Computed values

formula; symmetry; theory; remark; formation energy per atom [eV atom⁻¹]
TaTi2SnSe8; P3m1; r2SCAN+rVV10+SOC; doubtful: it includes the strain energy of another functional's geometry; -0.96